First-principles data

With MACE-MPA-0 (machine-learned potential), we obtain for B$_{5}$PAs$_{3}$Sb [R3m] ((10$\bar{1}$0) biaxial strain, ε = +3%) a volume of 15 Å³/atom.

Calculations on In$_{8}$Co [P$\bar{6}$2m] ((0001) biaxial strain, ε = -0.75%) with DFT-PBEsol yield a volume of 23 Å³/atom.

Calculations on SnTa$_{3}$C$_{4}$ [Pm] with DFT-r2SCAN yield a volume of 14 Å³/atom.

With DFT-r2SCAN, we obtain for IrIn4 [Im-3m] (on the lattice of FeIn4) a bulk modulus B$_{0}$ of 125 GPa.